Computed values

Compound & Space group & Theory & Volume-normalised absorption cross-section of a small spherical particle in water over 400–700 nm [μm²/μm³] & Volume-normalised absorption cross-section of a small spherical particle in water over 700–1350 nm [μm²/μm³] \\
\hline
YMg$_2$Pd$_4$In & R$\bar{3}$m, #166 & DFT (r2SCAN) & 26 & 4.7 \\